Within rev-vdW-DF2, the reaction Ni(iPr-dad)2* → Ni(CH3CH(CH3)NCHCHNC(CH3)CH3)(iPr-dad)* + H* on Ni/Si-terminated NiSi(111) precovered with 3.9 I per nm² (1.54 nm² cell, iPr-dad: 1,4-diisopropyl-1,4-diazabutadiene) (remark: this method missed its lab check on clean surfaces' barriers; it binds differently on the clean surface) is found to have a difference in gas-referenced transition-state energy between the covered and clean surfaces (covered − clean) of 0.70 eV.
the reaction CH3OH* → CH3O* + H* on Ru(10-15) precovered with 2.4 Me-amd per nm² (1.69 nm² cell, Me-amd: N,N'-dimethylacetamidinate) was studied in optB88-vdW//rev-vdW-DF2 (remark: the same calculation in rev-vdW-DF2 missed its lab check on clean surfaces' barriers; the clean surface's cell may differ in width), where its difference in gas-referenced transition-state energy between the covered and clean surfaces (covered − clean) equals 0.47 eV.
Within optB88-vdW//rev-vdW-DF2, the reaction N2H4* → 2 NH2* on Rh(211) precovered with 1.7 (MeCp) per nm² (1.78 nm² surface supercell) (remark: the same calculation in rev-vdW-DF2 missed its lab check on clean surfaces' barriers; the layer has a lower arrangement that the search missed; the clean surface's cell may differ in width) is found to have a difference in gas-referenced transition-state energy between the covered and clean surfaces (covered − clean) of 0.33 eV.
the reaction AlH(CH3)2* → Al(CH3)2* + H* on Al-terminated θ-CuAl2(001) precovered with 9.6 Cl per nm² (1.46 nm² cell) was studied in rev-vdW-DF2 (remark: this method missed its lab check on clean surfaces' barriers; the layer has a lower arrangement that the search missed; the surface itself rearranges; the layer rearranges into a higher form than its reference, and a lower one may exist; may include a further rebuilding of the surface; it binds differently on the clean surface), where its difference in gas-referenced transition-state energy between the covered and clean surfaces (covered − clean) equals 0.13 eV.
the reaction Ti(C6H6)2* → Ti(cyclo[CCHCHCHCHCH])(C6H6)* + H* on Si-terminated C54-TiSi2(111) precovered with 8.8 Cl per nm² (1.82 nm² surface supercell) was studied in optB88-vdW//rev-vdW-DF2 (remark: the same calculation in rev-vdW-DF2 missed its lab check on clean surfaces' barriers; the layer has a lower arrangement that the search missed; the barrier may be far too high, as the path may not begin at the reactant's lowest pose; the surface itself rearranges; the layer rearranges into a higher form than its reference, and a lower one may exist; may include a further rebuilding of the surface; only an estimate, as no saddle converged; it binds differently on the clean surface), where its difference in gas-referenced transition-state energy between the covered and clean surfaces (covered − clean) equals -0.12 eV.
the dissociation step *CH3OH → *CH3 + *OH on Cl/Mo(110) with 8.9 Cl atoms per nm² already on the surface (1.12 nm² surface supercell) was studied in RPBE//rev-vdW-DF2 (remark: the layer rearranges into a higher form than its reference, and a lower one may exist; it binds differently on the clean surface), where its difference in gas-referenced transition-state energy between the covered and clean surfaces (covered − clean) equals 1.45 eV.
the reaction Al(dmap)(CH3)2* → Al(CH3)2* + dmap* on Al/Ni-terminated NiAl(110) precovered with 2.4 dmap per nm² (1.64 nm² cell, dmap: 1-dimethylamino-2-propoxide) was studied in rev-vdW-DF2 (remark: this method missed its lab check on clean surfaces' barriers; the layer has a lower arrangement that the search missed; the layer rearranges into a higher form than its reference, and a lower one may exist; it binds differently on the clean surface), where its difference in gas-referenced transition-state energy between the covered and clean surfaces (covered − clean) equals 1.42 eV.
Within RPBE//rev-vdW-DF2, the reaction Al(CH3)2Cl* → Al(CH3)Cl* + CH3* on Al/Co-terminated CoAl(110) precovered with 6.6 CO per nm² (0.91 nm² cell) (remark: the saddle has no imaginary mode on a rigid slab; the layer rearranges into a higher form than its reference, and a lower one may exist; it binds differently on the clean surface) is found to have a difference in gas-referenced transition-state energy between the covered and clean surfaces (covered − clean) of 1.27 eV.
Within rev-vdW-DF2, Si3H8(ads) → SiH3SiH2SiH2(ads) + H(ads) on Mo3Si(110) (Si termination, Br precoverage 7.4 nm⁻²) (1.35 nm² surface supercell) (remark: this method missed its lab check on clean surfaces' barriers; the layer rearranges into a higher form than its reference, and a lower one may exist; only an estimate, as no saddle converged; it binds differently on the clean surface) is found to have a difference in gas-referenced transition-state energy between the covered and clean surfaces (covered − clean) of 2.64 eV.
Within optB88-vdW//rev-vdW-DF2, the reaction Co(CH2CHCH2)(CO)3* → Co(CH2CHCH)(CO)3* + H* on Si-terminated CoSi2(111) precovered with 2.7 N(CH3)2 per nm² (1.49 nm² cell) (remark: the same calculation in rev-vdW-DF2 missed its lab check on clean surfaces' barriers; it binds differently on the clean surface) is found to have a difference in gas-referenced transition-state energy between the covered and clean surfaces (covered − clean) of -0.02 eV.
the reaction Ir(CH2CHCH2)3* → Ir(CH2CHCH2)2(CH2CHCH)* + H* on Ir(111) precovered with 5.6 NH per nm² (1.61 nm² cell) was studied in optB88-vdW//rev-vdW-DF2 (remark: the same calculation in rev-vdW-DF2 missed its lab check on clean surfaces' barriers; the layer has a lower arrangement that the search missed; the search may have missed a lower arrangement of the layer; the clean surface was searched harder than the layer; it binds differently on the clean surface), where its difference in gas-referenced transition-state energy between the covered and clean surfaces (covered − clean) equals 1.07 eV.
the reaction NiCp(NO)* + H* → Ni(NO)* + CpH* on Si-terminated NiSi2(111) precovered with 7.8 H per nm² (1.15 nm² surface supercell) was studied in RPBE//rev-vdW-DF2 (remark: the surface itself rearranges; the layer rearranges into a higher form than its reference, and a lower one may exist; the clean surface was searched harder than the layer; DFT didn't follow the whole path; it binds differently on the clean surface), where its difference in gas-referenced transition-state energy between the covered and clean surfaces (covered − clean) equals 1.20 eV.